crystal  case  functional  remark  result
an isolated pair of neutral He and Ru atoms  lowest electronic state found, spin-unrestricted  scalar-relativistic CCSD(T)  unlike r2SCAN's  net number of unpaired spins (0.125 Å apart) 0.00; net number of unpaired spins (0.15 Å apart) 0.00
isolated neutral Re–Bi atom pair  different orbitals for different spins, lowest state found  scalar-relativistic r2SCAN  -  net number of unpaired spins (0.5 Å apart) 2; net number of unpaired spins (0.6 Å apart) 0.00; net number of unpaired spins (0.7 Å apart) 0.00; net number of unpaired spins (0.8 Å apart) 0.00; net number of unpaired spins (0.9 Å apart) 0.00; net number of unpaired spins (1 Å apart) 0.00